Simulation summary

tetragonal Zr$_2$Si (dizirconium silicide) (I4/mcm, No. 140), (101) surface, 10.3 Å thick layer
functional: LDA
density of states within about 0.2 eV of the Fermi energy: 0.782 states/eV per atom